Simulation summary

bare Mo(110) surface, surface Mo atom (bonded to 10 Mo, and to Cl and Mo of the adsorbate; 0.1 Å above the adsorbate-free surface's top heavy atom) beside the adsorbed product of the step MoO2Cl* → MoO2* + Cl* (earlier: MoO2Cl2 dissociates at its bond to Cl), at a coverage of 0.89/nm² by r2SCAN ΔSCF on r2SCAN+rVV10 geometries (remark: its lab check passed, but had no case like this; the product may have lower forms) -> core-level Mo 3d5/2 binding energy (from the Fermi level, calibrated to one measured line) 227.85 eV, core-level Mo 3d5/2 binding-energy shift (relative to the substrate's own line) -0.05 eV, initial-state part of the Mo 3d5/2 shift (relative to the substrate's own line) 0.07 eV, final-state (screening) part of the Mo 3d5/2 shift (relative to the substrate's own line) -0.12 eV